DFT results

At the r2SCAN level, Al6S7 in P21/m, monoclinic shows a heat of formation of -0.94 eV/atom.

At the r2SCAN+U level, MgAlCrO4 in Imma shows a heat of formation of -2.98 eV/atom.

At the r2SCAN level, YHf2B6 in P6/mmm, hexagonal shows a heat of formation of -0.95 eV/atom.

According to r2SCAN+rVV10, ordered CdTe0.25Se0.75 in R3m, rhombohedral has a heat of formation of -0.66 eV/atom.